Computed values

ordered Zr0.5Ti1.5C (space group Pm) by r²SCAN → mean distance from the Zr site to its 3 nearest neighbours 2.286 Å